Computed values

HfTi5N6 (space group P4/mmm), neutral Ti on the Hf site, 48-atom cell, from the pure elements
functional: PET-MAD-S 1.6 (machine-learned potential)
defect formation enthalpy ΔH_f: -0.26 eV

TiRhP (space group P31m), neutral Ti on the Rh site, 27-atom cell, from the pure elements
functional: PBEsol
defect formation enthalpy ΔH_f: 0.22 eV

Mg2Pt3Ga2 (space group R-3m), neutral Ga interstitial, 28-atom cell, from the pure elements
functional: r2SCAN
defect formation enthalpy ΔH_f: 1.06 eV

Hf2TaNb3C6 (space group P-3m1), neutral missing Hf atom, 36-atom cell, from the pure elements
functional: PBEsol
defect formation enthalpy ΔH_f: 6.89 eV